Computed values

Calculations on monoclinic Sn2NiAg5 (Pm) with PBEsol yield an average DOS within approximately ±0.4 eV of the Fermi level of 0.385 states/eV per atom.
Calculations on monoclinic Al2In4N5Sb (Cm) with revTPSS yield an average DOS within approximately ±0.4 eV of the Fermi level of 0.226 states/eV per atom.
Calculations on hexagonal AlNb3C2 (P63/mmc) (biaxially strained by +2% in the (0001) plane, cell otherwise fixed) with optB88-vdW yield an average DOS within approximately ±0.4 eV of the Fermi level of 0.357 states/eV per atom.
Calculations on Fe7Co5Ni2 (Cmmm) (+6.75% shear strain between [100] and [001]) with PBE yield an average DOS within approximately ±0.4 eV of the Fermi level of 0.929 states/eV per atom, a spin polarization near E_F of -66.80 %, a maximum spin magnetic moment on a single atom of 2.789 Bohr magnetons, a ΔE vs. the undeformed cell of 19.52 meV atom⁻¹ and a shear stress of 8.085 GPa.
With PBEsol, we obtain for monoclinic Cd2SSe (C2/m) (constrained to the Mn2SSe lattice) (remark: doubtful) an average DOS within approximately ±0.4 eV of the Fermi level of 0.128 states/eV per atom.
With PBE+D3(BJ), we obtain for orthorhombic ScB3N4 (Imm2) (constrained to the AlB3N4 lattice) an average DOS within approximately ±0.4 eV of the Fermi level of 0.102 states/eV per atom.
Calculations on trigonal Pb8C7Ge (P3m1) (at a pressure of 4 GPa) with PBE yield an average DOS within approximately ±0.4 eV of the Fermi level of 0.181 states/eV per atom.
With GFN1-xTB (tight binding), we obtain for hexagonal Mo3NbS8 (P-6m2) (-1.5% [0001] uniaxial strain) (remark: doubtful: it relaxed to a cell whose proportions differ from the given one's by over 8%) an average DOS within approximately ±0.4 eV of the Fermi level of 0.229 states/eV per atom, a ΔE vs. the undeformed cell of 1.163 meV atom⁻¹ and a uniaxial tensile stress (negative in compression) of -1.473 GPa.